DFT results

wurtzite AlAs(10-10) slab, slab thickness = 17.4 Å by PBE => electron affinity 3.60 eV; vs observed: AlAs (F-43m): electron affinity = 3.5 eV (300 K)
trigonal Te(0001) slab, slab thickness = 11.9 Å by LDA => electron affinity 5.19 eV; vs observed: Te (P3121): electron affinity = 4.6 eV
monoclinic In2GaPAs2(010) slab (Cm, monoclinic), slab thickness = 4.2 Å by PBEsol => electron affinity 3.64 eV
MgFeClI3, sheet by HSE06 (remark: doubtful) => electron affinity 3.96 eV
Cu2WS4, As on the S site (AsS) in a sheet, with 6.25% arsenic by HSE03 (remark: doubtful) => electron affinity 5.27 eV
GeSe, As on the Se site (AsSe) in a sheet, -1% in-plane biaxial strain, 1 in 16 substituted by PBE+D3(BJ) (remark: doubtful) => electron affinity 4.39 eV
tetragonal Pb4SnSe5(100) slab (I4/mmm, tetragonal), slab thickness = 8.6 Å by PBE => electron affinity 3.71 eV
GaAl4P4As (R3m), (11-20) surface, 5.8 Å film by HSE06 => electron affinity 4.87 eV
trigonal CSi3(11-20) slab (P3m1, trigonal), slab thickness = 8.4 Å by optB88-vdW => electron affinity 4.56 eV
orthorhombic In3PAsSb(010) slab (Imm2, orthorhombic), slab thickness = 8.9 Å by r²SCAN => electron affinity 4.00 eV
ordered SnS1.5Se0.5, neutral Se-site vacancy (VSe) in a sheet, 36-atom host supercell by r2SCAN+D3(BJ)-ATM => electron affinity 5.12 eV
rhombohedral Bi2Te2Se (R3m, rhombohedral), sheet, layer number N = 1 by PBE+D3 (remark: doubtful) => electron affinity 4.68 eV